Computed values

Crystal, Case, Method, Remark, Result
Ir(100): cyclo[C(CH2CH3)(O)CHCCHCH]* → cyclo[C(CH2CH3)(O)CHCCCH]* + H*, -, harmonic transition-state theory on optB88-vdW//rev-vdW-DF2, the same calculation in rev-vdW-DF2 missed its lab check on barriers, "log10 of the forward rate constant in s⁻¹ (200 °C) 8.6; log10 of the forward rate constant in s⁻¹ (300 °C) 9.4; log10 of the forward rate constant in s⁻¹ (400 °C) 10.0; log10 of the backward rate constant in s⁻¹ (300 °C, per site at unit coverages) 8.0"
surface reaction (CH3)2NNH2_ads → N(CH3)2_ads + NH2_ads on Mo(110) with a F precoverage of 10.7 × 10¹⁴ atoms/cm², slab area 1.12 × 10⁻¹⁴ cm² per cell, harmonic transition-state theory on r2SCAN+rVV10//rev-vdW-DF2, "the same calculation in rev-vdW-DF2 missed its lab check on clean surfaces' barriers; the layer rearranges into a higher form than its reference, and a lower one may exist; the layer has a lower arrangement that the search missed; may be too fast, as any rise to the separated fragments isn't counted", log10 of the forward rate constant in s⁻¹ (200 °C) 7.8; log10 of the forward rate constant in s⁻¹ (300 °C) 8.9; log10 of the forward rate constant in s⁻¹ (400 °C) 9.6
the reaction Rh(hfac)(CO)2* → Rh(hfac)(CO)* + CO* on Rh(111) precovered with 7.6 H per nm², "1.57 nm² cell, hfac: hexafluoroacetylacetonate", harmonic transition-state theory on RPBE//rev-vdW-DF2, "the barrier may be too high, as the path starts above the reactants' lowest state; may be too fast, as any rise to the separated fragments isn't counted", "log10 of the forward rate constant in s⁻¹ (200 °C) 8.6; log10 of the forward rate constant in s⁻¹ (300 °C) 9.3; log10 of the forward rate constant in s⁻¹ (400 °C) 9.8; log10 of the reaction probability per collision from the gas (300 °C, if the layer doesn't block it) -10.5"
elementary step N2O* → N2* + O* on CH2CHCHCH2-covered Ru(0001) with 2.0 preadsorbed CH2CHCHCH2 per nm², slab area 1.02 × 10⁻¹⁴ cm² per cell, harmonic transition-state theory on optB88-vdW//rev-vdW-DF2, the same calculation in rev-vdW-DF2 missed its lab check on clean surfaces' barriers, "log10 of the forward rate constant in s⁻¹ (200 °C) 12.2; log10 of the forward rate constant in s⁻¹ (300 °C) 12.4; log10 of the forward rate constant in s⁻¹ (400 °C) 12.5; log10 of the backward rate constant in s⁻¹ (300 °C, per site at unit coverages) -13.1; log10 of the reaction probability per collision from the gas (300 °C, if the layer doesn't block it) 0.0"